DFT results

Within r2SCAN+rVV10, a ZnGa2O4(100)/LiCoO2(10-14) stack, fit 2 is found to have a work of separation of 1.60 J/m², a shortest distance across of 1.90 Å and an interface dipole of -0.395 eV.
Pm-3m NbRh3(110) on R-3m Sb(0001) was studied in r2SCAN+rVV10, where its work of separation equals 3.50 J/m², its shortest distance across equals 2.61 Å and its contact potential equals -0.161 eV.